Computed values

With DFT (r2SCAN), we obtain for cubic TlPaF6 (Fm-3m) a density of 3.90 g/cm^3, an E_hull (compound itself excluded from the hull) of 39 meV/atom and a cohesion energy of 5.23 eV atom⁻¹. Calculations on YAsS (P21/m) with DFT (r2SCAN) yield a density of 5.19 g/cm^3, a cohesion energy of 5.11 eV atom⁻¹ and a D(E_F) of 0.01 per eV per atom. With DFT (r2SCAN), we obtain for fergusonite gadolinium niobate a density of 6.85 g/cm^3, an E_hull (compound itself excluded from the hull) of -113 meV/atom and a cohesion energy of 7.05 eV atom⁻¹. Calculations on trigonal Li2EuSiO4 (P3121) with DFT (r2SCAN) yield a density of 4.77 g/cm^3, an E_hull (compound itself excluded from the hull) of -16 meV/atom and a cohesion energy of 5.53 eV atom⁻¹. With PBE+U, we obtain for monoclinic LiMnRe3O12 (Pm) a density of 3.37 g/cm^3. With DFT (r2SCAN), we obtain for tetragonal HfCoGa5 (P4/mmm) a density of 8.88 g/cm^3, an E_hull (compound itself excluded from the hull) of -20 meV/atom, a cohesion energy of 3.96 eV atom⁻¹ and a D(E_F) of 0.32 per eV per atom. Calculations on Li2HgS2 (I4/mmm) with DFT (r2SCAN) yield a density of 3.49 g/cm^3, an E_hull (compound itself excluded from the hull) of 25 meV/atom and a cohesion energy of 2.88 eV atom⁻¹. With DFT (r2SCAN), we obtain for orthorhombic RaBa2AsAt3 (Pmmm) a density of 5.79 g/cm^3 and an E_hull (compound itself excluded from the hull) of 47 meV/atom.